Calculated properties

compound  space group  method  remark  result
Pd4PtSe8  #166  MS0  doubtful: it includes the strain energy of another functional's geometry  formation energy -0.3 eV/atom
BaAsP2  #2  DFT-HSE06  -  G_VRH 24.12 GPa; Hill-averaged Young's modulus 60.78 GPa; formation energy referenced to the C2/m phases of BaP3 and BaAs3 11.95 meV per atom; Hill-averaged Poisson ratio 0.260; longitudinal sound velocity v_l (polycrystalline) 4.103 km s⁻¹; shear sound speed (polycrystalline) 2.337 km s⁻¹